First-principles data

Calculations on trigonal Zn$_{4}$Ga$_{2}$Al$_{3}$ (P3m1) with r2SCAN yield a R at λ = 450 nm of 93 %, a R at λ = 550 nm of 93 %, a R at λ = 633 nm of 93 % and a R at λ = 650 nm of 93 %.
Calculations on tetragonal Co$_{2}$PdPtSi$_{2}$ (P4mm) with r2SCAN yield a R at λ = 450 nm of 50 %, a R at λ = 550 nm of 49 %, a R at λ = 633 nm of 47 % and a R at λ = 650 nm of 47 %.
With r2SCAN, we obtain for orthorhombic SrCaAg (Pnma) a R at λ = 450 nm of 66 %, a R at λ = 550 nm of 74 %, a R at λ = 633 nm of 74 % and a R at λ = 650 nm of 75 %.
Calculations on tetragonal MnFe$_{2}$PtN (P4/mmm) with r2SCAN yield a R at λ = 450 nm of 44 %, a R at λ = 550 nm of 49 %, a R at λ = 633 nm of 45 % and a R at λ = 650 nm of 45 %.